{"compound": "monoclinic La2RhAg", "space_group": "No. 11", "method": "DFT-r2SCAN", "real relative permittivity (n² − k²) at 633 nm": 1.0, "Im(ε) at 633 nm": 19}
{"compound": "tetragonal SrAu4As2", "space_group": "No. 136", "method": "DFT-r2SCAN", "real relative permittivity (n² − k²) at 633 nm": 1.3, "Im(ε) at 633 nm": 18}
{"compound": "hexagonal BaPd", "space_group": "No. 194", "method": "DFT-r2SCAN", "real relative permittivity (n² − k²) at 633 nm": 1.3, "Im(ε) at 633 nm": 10}
{"compound": "tetragonal LaPtSi3", "space_group": "No. 107", "method": "DFT-r2SCAN", "real relative permittivity (n² − k²) at 633 nm": 6.0, "Im(ε) at 633 nm": 22}
{"compound": "tetragonal MgZrPd2Ag2In2", "space_group": "No. 115", "method": "DFT-r2SCAN", "real relative permittivity (n² − k²) at 633 nm": -3.1, "Im(ε) at 633 nm": 15}
{"compound": "Ca6Ag5Sn", "space_group": "Immm", "method": "DFT-r2SCAN", "real relative permittivity (n² − k²) at 633 nm": -7.0, "Im(ε) at 633 nm": 7.5}
{"compound": "rhombohedral Nb2CSe2", "space_group": "No. 166", "method": "r2SCAN+rVV10", "real relative permittivity (n² − k²) at 633 nm": 10, "Im(ε) at 633 nm": 9.2}
{"compound": "orthorhombic HoWC2", "space_group": "No. 62", "method": "DFT-r2SCAN", "real relative permittivity (n² − k²) at 633 nm": 6.4, "Im(ε) at 633 nm": 19}
{"compound": "tetragonal BaPd2Zn2", "space_group": "No. 139", "method": "DFT-r2SCAN", "real relative permittivity (n² − k²) at 633 nm": -2.3, "Im(ε) at 633 nm": 17}
{"compound": "SrAg2Al5", "space_group": "Immm", "method": "DFT-r2SCAN", "real relative permittivity (n² − k²) at 633 nm": 3.0, "Im(ε) at 633 nm": 32}
{"compound": "orthorhombic Mg3IrAg", "space_group": "No. 63", "method": "DFT-r2SCAN", "real relative permittivity (n² − k²) at 633 nm": -9.1, "Im(ε) at 633 nm": 12}
{"compound": "tetragonal Y2Ir4Ga3Al", "space_group": "No. 115", "method": "DFT-r2SCAN", "real relative permittivity (n² − k²) at 633 nm": 2.1, "Im(ε) at 633 nm": 23}